Simulation summary

Q: What does DFT-r2SCAN give for ScZn2Te3H(11-20) (space group #187) (3.9 Å thick film)?
A: The valence band maximum below the vacuum level is 5.8 eV.

Task: estimate the DFT (LDA) result for GaAlNAs(11-20) (space group #156) (10.6 Å thick film).
Answer: valence band maximum below the vacuum level 4.6 eV

Q: What does DFT-PBEsol give for the (010) surface of SnSiO4 (space group Cmmm) (6.4 Å film)?
A: The valence band maximum below the vacuum level is 7.6 eV.

Q: What does DFT-PBE give for a (11-20)-oriented film of ZnSiCS (thickness ≈ 8 Å, indices referred to the ordered cell, Te substituted for the outermost S)?
A: The valence band maximum below the vacuum level is 4.5 eV.